{"compound": "rhombohedral ordered In0.5Al0.5Sb", "space_group": "R3m", "system": "Sb_i, defect formation energy minimized over growth conditions", "method": "r2SCAN+rVV10 with HSE06 band edges", "defect formation enthalpy with the Fermi energy at midgap [eV]": 2.81}
{"compound": "monoclinic IrSbP", "space_group": "P2_1/c", "system": "(100) slab, Sb termination above Ir", "method": "r2SCAN", "vacuum work function [eV]": 5.09}